Computed values

| Crystal | System | Theory | Remark | Result |
|---|---|---|---|---|
| Si(100)-(2×1), with one H on each dimer atom | band of the umbrella of CH3 bonded to Si (3 modes per cell) at the reacting site after the step Si-H* + SiMe3Cl → Si-SiMe3* + HCl, 1.2 nm² cell | rev-vdW-DF2 | the product may have lower forms | mean harmonic wavenumber weighted by IR intensity 1228 1/cm |
| low quartz (SiO2) | Hf–H defect pair (Hf_{Si}–H_{i}), charge -1, C1 symmetry, local vibrational mode: the highest of 4, mainly a stretch of Hf-H | RPBE at r2SCAN's lattice | - | vibrational wavenumber in the harmonic approximation using a cell with 72 sites and a single k point 1631 1/cm |